crystal  space group  case  method  remark  result
bare AlN(10-10) surface  -  surface Al atom (bonded to 3 N, and to S of the adsorbate; level with the adsorbate-free surface's top heavy atom; Al-N 1.80 to 1.92 Å, Al-adsorbate S 2.54 Å) beside reacted EtSH (split into C2H5S (on Al) and H (on N)), coverage 1.08 per nm²  PBEsol ΔSCF on r2SCAN+rVV10 geometries  its lab check passed, but had no case like this; its calibration, in a metal, may not carry over; other products may be lower  Al 2p3/2 core-level binding energy (CLBE, from the surface's pre-adsorption vacuum level, aligned to one measured peak) 77.90 eV
CH3 adsorbed on Ni-terminated δ-Ni2Si(100) (axes b < a < c)  -  -  r2SCAN+rVV10//rev-vdW-DF2  the same calculation in rev-vdW-DF2 missed its lab check  adsorption energy (negative values indicate binding) -2.15 eV; formation energy relative to CH4(g) and H2(g) 0.19 eV
N vacancy near the interface of Si3N4 on polar Al0.25Ga0.75N surfaces  -  3.7 Å into the amorphous Si3N4 from interface 2, the N face, (000-1), of Al0.25Ga0.75N against Si3N4, at a site bonded to 3 Si  HISS  one site in one model; includes a wider rearrangement of the stack; the carrier is trapped on other atoms nearby; not converged with the cell's size; the same calculation in HSE06 missed its lab check  thermodynamic charge transition level ε(0/-1) referenced to the Al0.25Ga0.75N valence band maximum 2.42 eV
Pd_Mo in free-standing monolayer 2H-MoTe2  -  -  HSE  such sites, shapes and spins missed their lab check  d(Pd–Te) to the nearest neighbour at q = -2 2.58 Å; net atomic charge of Pd from Bader analysis, charge state -2 -0.28 e
amorphous Al2O3 with 7.2 OH per 100 Å² of surface  -  reaction O-H* + WCl5 → O-WCl4* + HCl at a full inhibitor layer of aniline (bound by aniline + OH* → C6H6N* + H2O; 4.5 per nm²), 1.11 nm² cell  optB88-vdW//r2SCAN+rVV10  not checked against measurements; from a constrained structure, not a true saddle; one patch of a glass that a learned potential made; the slab has a lower form  saddle-point energy relative to the isolated reactants 2.50 eV; activation barrier relative to the adsorbed state 3.09 eV; ETS(inhibited) − ETS(uninhibited), each at its best site 3.90 eV
splitting of chemisorbed Al(C2H5)Cl into adsorbed Al(C2H5) and a chlorine adatom on Al-terminated RuAl(100)  -  -  harmonic transition-state theory on r2SCAN+rVV10//rev-vdW-DF2  the same calculation in rev-vdW-DF2 missed its lab check on barriers  log10(k1/s⁻¹), forward step, T = 200 °C 5.1; log10(k1/s⁻¹), forward step, T = 300 °C 6.5; log10(k1/s⁻¹), forward step, T = 400 °C 7.5; log10 of the reverse reaction rate per site in s⁻¹ at unit coverages and 300 °C 11.3
a-GaZnO (Ga:Zn = 1:5)  -  O atom (neighbours Zn at 1.95 Å (which has 4 O), Zn at 1.97 Å (4 O), Zn at 1.99 Å (3 O), Zn at 2.04 Å (4 O); 3.16 Å from the defect) at an O vacancy (charge +1; the missing O was bonded to 1 Ga and 2 Zn; nearest metals Zn at 1.7 Å, Zn at 1.8 Å, Ga at 2.5 Å, Zn at 2.7 Å and Zn at 2.8 Å)  HSE06 on r2SCAN geometries  a learned potential made the glass; this form is never the stable one in HSE06  integrated s spin density within the atom's PAW sphere 0.004 electrons; p-orbital spin population in the atom's PAW sphere 0.049 electrons
Cu2O(100) with bridging OH at an areal density of 5.6/nm², standing in for copper's native oxide  -  reaction O-H* + Ru(tmm)(CO)3 → O-Ru(CO)3(tmm·H)* (Ru(tmm)(CO)3 = tricarbonyl(trimethylenemethane)ruthenium) at a full inhibitor layer of acetylacetone (enol) (bound by Hacac + OH* → C5H7O2* + H2O; 2.8 per nm²), less one molecule per cell,, 1.43 nm² cell, gas at 10 Pa  transition-state theory on HSE06-D3(BJ)//r2SCAN+rVV10  not checked against measurements; the product can fall back, so it assumes a further step that takes 1 s; with estimated vibrations  log10 of the site-normalised net rate (s⁻¹) at 150 °C, parallel reactions not considered -17.3; log10 of the site-normalised net rate (s⁻¹) at 250 °C, parallel reactions not considered -16.7; log10 of the site-normalised net rate (s⁻¹) at 350 °C, parallel reactions not considered -16.2
GaF3(01-12) surface at its five-coordinated site  -  reaction Ga* + F* + SiI4(g) → GaI* + SiFI3(g) at a top Ga atom (originally bonded to 5 F), 2.01 nm² cell  HSE06-D3(BJ)//r2SCAN+rVV10  not checked against measurements; a state may be metastable  reaction energy of ligand uptake -0.86 eV
Gd-doped layered hexagonal GaN (8.33% of cation sites, layers held flat)  -  clamped to the wurtzite phase's (0001) plane at -1% biaxial strain, one quasi-random Ga44Gd4N48 cell  GGA-PBEsol  the same calculation in HSE06 missed its lab check; 4f levels left out  calculated electronic band gap (counting any defect levels) 1.80 eV
magnesium oxide (MgO)  Fm-3m, #225  Mg-vacancy-assisted migration of Mg-site Ni, path: the lowest for long-range travel, charge -2  r²SCAN  a rival form or path lies close; not checked against measurements  pressure derivative of the migration barrier, dE_m/dP 5.2 Å^3
gas-phase dissociation InMe(NMe2) → In(NMe2) + CH3  -  -  PBE0-D3(BJ)//ωB97X-D3(BJ)  not checked against measurements  bond dissociation energy at 0 K 0.81 eV
monolayer H-WTe2 on a polar monolayer of α-In2Se3  -  2×2 on √3×√3 cells, rotated by 30°, the polar layer strained to fit, the polar layer's dipole towards H-WTe2, which lies on its fourfold side  r2SCAN+rVV10  not checked against measurements  calculated electronic band gap 0.74 eV
H_i in a-In-Ga-Zn-O (In:Ga:Zn = 3:1:1)  -  charge -1, as a hydroxyl whose O is bonded to Ga at 1.90 Å, Zn at 2.00 Å, with the next O 2.0 Å from H  r²SCAN  a learned potential made the glass; this method's wavenumbers just missed their lab check  ω(O-H), harmonic stretch 3567 cm^-1; O–H distance 0.974 Å; Bader net charge on hydrogen 0.61 e
amorphous Si3N4 with 4.3×10¹⁴ cm⁻² NH2 and 4.3×10¹⁴ cm⁻² NH  -  tetraisopropoxohafnium adsorbed on a full inhibitor layer of acetylacetone (enol) (bound by Hacac + NH2* → C5H7O2* + NH3; 3.4 per nm²), less one molecule per cell,, 1.16 nm² cell  HSE06-D3(BJ)//r2SCAN+rVV10  not checked against measurements; crowded by its periodic images; one patch of a glass that a learned potential made; the slab has a lower form  energy change on adsorption of the intact molecule (negative if bound) -1.23 eV
Sc-doped polar orthorhombic Hf0.5Zr0.5O2 (Pca2₁) with Sc on 6.25% of cation sites and charge-compensating vacancies on 1.56% of O sites  -  clamped to the polar phase's (111) plane at -1% biaxial strain, in its own lowest orientation, one quasi-random Hf15Zr15Sc2O63 cell  DFT-LDA  not checked against measurements  shortest axis of the pseudocubic unit cell 4.983 Å; intermediate pseudocubic lattice constant 5.011 Å; longest cell edge in the pseudocubic setting 5.161 Å
bare Ir(111) surface  -  Zr atom (bonded to 3 N and 5 C) of intact adsorbed ZrCp(NMe2)3, coverage 0.98 per nm²  RPBE ΔSCF on r2SCAN+rVV10 geometries  not checked against measurements; at best metastable, as a reacted form is lower; less sure for a transition metal in a compound  core-level Zr 3d5/2 binding-energy shift (relative to Zr bonded to 3 N and 5 C in gaseous ZrCp(NMe2)3, after adding the adsorbate-free surface's work function) 0.61 eV
single layer of Ga2Se3 adopting an α-In2Se3-type lattice  -  at +1% biaxial strain, in a form with sixfold metals and the middle anion centred (AbCaB), on the polar form's lattice  HSE06 on r2SCAN+rVV10 geometries  not checked against measurements  energy measured from that of the polar configuration 563.76 meV per 5-atom cell
bond scission of adsorbed BH2OH that gives BHOH* and H* on tungsten (110)  -  -  rev-vdW-DF2  not checked against measurements  reaction energy with each species adsorbed separately -0.10 eV
reaction Ru(Me-amd)* + O* → Ru* + CH3NC(CH3)(O)NCH3* on Ru(10-15)  -  Me-amd: N,N'-dimethylacetamidinate  r2SCAN+rVV10//rev-vdW-DF2  the same calculation in rev-vdW-DF2 missed its lab check; the saddle has no imaginary mode on a rigid slab; the saddle is only one stage's, and another may be higher; the barrier may be too low, as DFT didn't follow the whole path; DFT didn't follow the whole path  energy barrier measured from the isolated adsorbed reactants 2.68 eV
the reaction Pt(CH3)3(Cp)* → Pt(CH3)2(Cp)* + CH3* on Si-terminated PtSi(011) (axes b < a < c)  -  -  rev-vdW-DF2  -  TS Pt···C distance (bond cleavage) 2.32 Å; ν_imag of the transition state (magnitude, slab frozen) 322 cm^-1; q_ads(TS), net Bader charge -0.29 e; zero-point energy correction to the forward activation energy -0.05 eV
wurtzite gallium nitride  -  Hg-for-Ga substitution, charge -1  r²SCAN  -  Hg–N distance to the 4 nearest N neighbors 2.23 Å; stretching force constant between mercury and each of its 4 nearest nitrogen atoms 5.8 eV/Å²
the gas-phase dissociative ionization e⁻ + NiCl → Ni + Cl⁺ + 2 e⁻  -  -  ωB97M-V//ωB97X-D3(BJ)  not checked against measurements; the double hybrid and the other functionals disagree; an electronic state is unsure  Eth (thermochemical, 0 K) 16.99 eV
gaseous MgH(OiPr)  -  name: hydrido(isopropoxo)magnesium  ωB97M-V//ωB97X-D3(BJ)  -  O(2p) character of the hole left by vertical ionisation 68 %; H(1s) character of the hole left by vertical ionisation 15 %; C(2p) character of the hole left by vertical ionisation 12 %; hole-orbital RMS radius (vertical ionisation) 1.4 Å
hafnia (HfO2)  Pca2_1, #29  Si-Si pair (Si_Hf–Si_Hf), in its lowest form at each charge  r²SCAN  not checked against measurements  relaxation volume ΔV_rel of the -2 charge state, Fermi energy at the valence band edge 10.0 Å^3; charge-state -2 relaxation volume, Fermi level pinned to the conduction band edge 6.5 Å^3; biaxial strain coefficient of the formation energy ((001) plane, tensile strain positive) in charge state -2, Fermi energy at the valence-band maximum -202 meV/%; linear coefficient of E_f(ε) for uniaxial stress in the [100] direction, ε > 0 in tension, charge state -2, εF at the VBM -69 meV/%
model structure 2 for the SiO2-on-Si(111) system  -  Si atom (bonded to 4 O at 1.61 to 1.64 Å; 5.5 Å into the amorphous SiO2 from the interface) in a stack  r2SCAN ΔSCF on HSE06 geometries  atoms' shifts narrowly missed their lab check; one small model of the interface; the frozen core made Si's shifts 12% too large in test molecules; includes this model's interface dipole  core-level shift (CLS) of Si 2p from its mean binding energy at interior sites of the silicon layer 4.29 eV
Zn/Hf co-substituted wurtzite Al0.67Sc0.33N with cation-site fractions of 2.08% Zn and 2.08% Hf  -  stress-free, one quasi-random Al30Sc16HfZnN48 cell  r²SCAN  not checked against measurements  a 3.279 Å; cell parameter c 5.016 Å
osbornite (titanium nitride)  -  Si-for-Ti substitution  RPBE  not checked against measurements  diagonal component of the isotropic elastic dipole tensor, P11 = P22 = P33 (positive for lattice expansion) -4.0 eV
freestanding (111)-oriented ZrO2 thin film 8 cation layers thick, cut from the ferroelectric orthorhombic Pca2_1 phase  -  polar axis c, with 1 × (OH⁻ added on the positive face and H⁺ added on the negative face) per 46 Å² cell  one-shot HSE06 on r2SCAN+rVV10 orbitals and geometries  not checked against measurements; sensitive to the arrangement of H; the k-mesh can miss a band edge  electron affinity (EA) based on the bulk conduction band edge, on the face with positive polarisation charge 2.07 eV; electron affinity of the P− face measured from the bulk EC 1.52 eV
single Cu adatom on the Ta(110) surface whose outermost layer is one-quarter Pb  -  -  transition-state theory on r2SCAN+rVV10  not checked against measurements; the added element's arrangement is assumed  site-to-site jump frequency per path along the easiest direction at 25 °C 0.0048 s⁻¹; site-to-site jump frequency per path along the easiest direction at 100 °C 4.5 s⁻¹; site-to-site jump frequency per path along the easiest direction at 250 °C 11000 s⁻¹; site-to-site jump frequency per path along the easiest direction at 400 °C 800000 s⁻¹
gas-phase dissociation MoH2Cl4⁻ (rearranged) → MoH2Cl3 + Cl⁻  -  -  ωB97M-V//ωB97X-D3(BJ)  not checked against measurements; unsure, as CCSD(T) disagrees  fragmentation energy at 0 K 2.50 eV
amorphous-phase La2Si2O7  -  reaction La-O + HF → La-F + H-O of one molecule with one La-O bond, at one 2.45 Å bond picked as typical, with the attacked La bonded to 7 O, and the leaving O to 1 Si and 2 La at angles of 97° and 145° to the bond  r2SCAN+rVV10  a learned potential made the glass; other bonds change too; the molecule falls apart with no barrier  ZPE-corrected minus uncorrected reaction energy (both measured from the free gas and the empty glass) 0.10 eV